Simulation summary

Within DFT (r2SCAN), ErPt₄In (F4̄3m) is found to have a bare Drude plasma energy of 3.78 eV, an energy of the lowest-lying plasmon of 13.19 eV, a solar-weighted absorptance of an optically thick sample of 42 %, a visible light transmittance of a 10 nm film of 15 % and a ⟨ε2^inter⟩ (800–2500 nm) of 36.
La₃SbN (P6₃/mmc) was studied in r²SCAN+rVV10, where its bare Drude plasma energy equals 3.02 eV, its minimum Drude plasma frequency over polarization directions equals 2.94 eV, its energy of the lowest-lying plasmon equals 12.47 eV, its solar-weighted absorptance of an optically thick sample equals 53 %, its visible light transmittance of a 10 nm film equals 54 % and its hyperbolic bandwidth equals 0.00 eV.